Computed values

a-SiO2 slab with 4.1 surface OH per nm², reaction [C4H12NSi]* + Ru(cymene)(chd) → [C4H12NSi]Ru(cymene)* + chd (Ru(cymene)(chd) = (1,3-cyclohexadiene)(p-cymene)ruthenium) at a full inhibitor layer of bis(dimethylamino)dimethylsilane (bound by SiMe2(NMe2)2 + H* → SiC4H12N* + C2H7N; 2.1 per nm²), 1.45 nm² cell
functional: ωB97M-V//r2SCAN+rVV10
remark: not checked against measurements; a spectator ligand has slipped on or left its metal; one patch of a glass that a learned potential made; the slab has a lower form
reaction energy between isolated reactants and isolated products: 2.57 eV